First-principles data

r²SCAN gives AgPN2 (space group I-4m2) a ρ_calc of 5.93 g cm⁻³ and a cohesive energy of 4.01 eV atom⁻¹. r²SCAN gives the (001) surface of Ni3Be2 (space group I4/mmm) an Ead (intact H2O, r2SCAN) of -0.55 eV. r²SCAN predicts that Ti4N5 (space group Fmmm) has a formation enthalpy of -1.72 eV atom⁻¹. r²SCAN+rVV10 predicts that NbBe3 (space group R-3m) has a net magnetization of 0.00 μB per atom. r²SCAN gives ThCoGe2 (space group Cmcm) (remark: the magnetic order is undecided) a net magnetization of 0.22 μB per atom. r²SCAN predicts that the Mg3Cu2(101) surface (space group P4_2/mnm) (remark: on (101), next to Cu) has a kinetic barrier to dissociative adsorption of H2 gas with the r2SCAN meta-GGA of 0.33 eV, a r2SCAN TS energy for H2 dissociation relative to the gas-phase molecule and clean surface of 0.33 eV and an E_ads(dissociated H2, adjacent fragments, r2SCAN) of -0.71 eV. r²SCAN predicts that ScW2AlB4 (space group P6_3/mmc) has a formation enthalpy of -0.52 eV atom⁻¹. r²SCAN gives the Zn3SbTe2(100) surface (space group Cmc2_1) a γ_surf of 0.32 J/m^2. r²SCAN gives Rb2Mg3Mo6O16 (space group P-3m1) a ρ_calc of 5.08 g cm⁻³, an energy relative to competing phases of 45 meV atom⁻¹ and a cohesive energy of 5.48 eV atom⁻¹. HSE gives BiGeTe3 (space group P-31m) a calculated smallest direct band-gap energy Eg,dir of 0.76 eV. r²SCAN predicts that the (01-15) surface of Ca2BiNbO6 (space group R3) has a γ_surf of 0.89 J/m^2. r²SCAN predicts that the Bi3GaTa11NbO36(10-1) surface (space group P1) has a γ_surf of 0.73 J/m^2.